Simulation summary

According to r²SCAN, CuZn2Mn3O8 (C2/m) has a computed least direct gap of 0.33 eV.
According to r²SCAN, Os2MnGa (Fm-3m) has an energy of formation of -0.11 eV/atom.
According to r2SCANh, LiLu5Ti2O12 (P-1) has a computed least direct gap of 4.63 eV and a density of 8.48 g/cm³.
At the GGA-PBE level, ZnP2O6 (I-42m) shows a net moment of 0.00 μB/atom.
At the r²SCAN level, Rb2Tl3Mo2I11 (Cm) shows a volume of 42.3 Å³/atom.
According to r²SCAN, SrZn2 (P4332) has an energy of formation of -0.23 eV/atom.
According to r²SCAN, Sc2SnC (P63/mmc) has a volume of 18.3 Å³/atom.
At the r²SCAN level, PdAlSn (F-43m) shows a volume of 19.5 Å³/atom.
At the r²SCAN level, Pt2CuAl (Pmmn) shows a density of 14.47 g/cm³, an energy above competing phases of 38 meV/atom, a cohesive energy of 5.43 eV/atom and a states at Fermi level of 0.28 per eV per atom.
At the HSE level, BaAcScHfO6 (R3) shows a volume of 14.2 Å³/atom.
At the r²SCAN level, W2Co21B6 (Fm-3m) (remark: the magnetic order is undecided) shows a largest atomic moment of 2.12 μB, a magnetisation of 1.02 T and a size of the spin polarisation at Fermi level of 43 %.
According to GGA-PBE, Nb2Ru3Ge2 (R3m) has a density of 9.33 g/cm³ and a cohesive energy of 6.35 eV/atom.